First-principles data

orthorhombic K2EuMgSb2 (potassium europium magnesium antimonide) (Pmc21) was studied in r²SCAN+rVV10, where its magnetization M equals 1.17 μ_B/atom.
Within r2SCAN meta-GGA, Ca13Y6F43 (R3) is found to have a magnetization M of 0.02 μ_B/atom.
CrTaO4 (Cmmm) was studied in r²SCAN+U, where its magnetization M equals 0.00 μ_B/atom.
Within r²SCAN+U, ZnMn2O4 (I41/a) is found to have a magnetization M of 0.00 μ_B/atom.
Within r2SCAN meta-GGA, tetragonal Sc5Ni2As (scandium nickel arsenide) (I4/mcm) is found to have a magnetization M of 0.00 μ_B/atom.
Within r²SCAN+U, monoclinic MnOF (Pm) is found to have a magnetization M of 0.89 μ_B/atom.
Within r²SCAN+rVV10, monoclinic K2SrUSe4 (potassium strontium uranium selenide) (P2/m) is found to have a magnetization M of 0.25 μ_B/atom.
triclinic MnVF6 (manganese vanadium fluoride) (P-1) was studied in r²SCAN+U, where its magnetization M equals 0.00 μ_B/atom.
Within r2SCAN meta-GGA, ZrTi2AuO (P4/mmm) is found to have a magnetization M of 0.00 μ_B/atom.
Within r2SCAN meta-GGA, cubic Ni5Se8 (nickel selenide) (F-43m) is found to have a magnetization M of 0.00 μ_B/atom.
ScPuO5 (C2/c) was studied in r2SCAN meta-GGA, where its magnetization M equals 0.00 μ_B/atom.
Within r2SCAN meta-GGA, orthorhombic Ti3Mn intermetallic (Immm) is found to have a magnetization M of 0.00 μ_B/atom.
Within r2SCAN meta-GGA, Zr7Co2Pt2 (Imm2) is found to have a magnetization M of 0.00 μ_B/atom.
Within r2SCAN meta-GGA, tetragonal Ta4CrRu3 intermetallic (P4/mmm) is found to have a magnetization M of 0.06 μ_B/atom.
Within r²SCAN+U, triclinic K2Mn(SO4)2·4H2O (P-1) is found to have a magnetization M of 0.20 μ_B/atom.
Within r2SCAN meta-GGA, LiVSeS (P63mc) is found to have a magnetization M of 0.00 μ_B/atom.